Compound, System, Method, Remark, ΔE relative to wurtzite [meV per formula unit]
"calcium and zirconium co-doped GaN, hexagonal BN-like polymorph with planarity enforced, 8.33% and 8.33% of cation sites respectively", "cell and ions relaxed to zero stress, single Ga40Ca4Zr4N48 SQS cell", HSE06 on r2SCAN+rVV10 geometries, not checked against measurements, 345.4